Calculated properties

[DFT-r2SCAN] W-Mo compound W3Mo (#123), (001) slab, terminated by half a layer of WMo, with 2 W beneath: E_vac − EF = 3.80 eV
[DFT-r2SCAN] magnesium platinum silicide MgPtSi (#62), (001) slab, Mg-terminated, with Si beneath: E_vac − EF = 3.62 eV
[DFT-r2SCAN] Pr-Co-In compound PrCo2In (#51), (101) slab, Co-terminated, with In beneath: E_vac − EF = 4.11 eV
[DFT-r2SCAN] silver phosphide Ag3P11 (#8), (20-1) slab, terminated by 2 P, with Ag beneath: E_vac − EF = 4.96 eV
[DFT-r2SCAN] Mn2VGa (Fm-3m), (110) surface, ending in Mn2VGa over Mn2VGa: E_vac − EF = 4.47 eV
[DFT-r2SCAN] Sr-Ga compound SrGa4 (#139), (001) slab, Sr-terminated, with Ga beneath: E_vac − EF = 2.32 eV
[DFT-r2SCAN] BaRh2Si9 (C2/c), (010) surface, ending in half a plane of Si over Ba: E_vac − EF = 4.49 eV
[DFT-r2SCAN] BaPtSi (P213), (100) surface, ending in Pt over Ba: E_vac − EF = 2.89 eV